First-principles data

1. orthorhombic MgB4(100) grown on cubic InAs(111)A: r2SCAN+rVV10 work of interfacial separation 0.811 J/m^2, shortest nearest-neighbor distance across the interface 2.61 Å
2. monoclinic ZrSe3(001)/monoclinic BiO2(100) heterojunction: r2SCAN+rVV10 with HSE06 band edges VBM of ZrSe3 relative to BiO2 0.642 eV, CBM of ZrSe3 relative to BiO2 -0.720 eV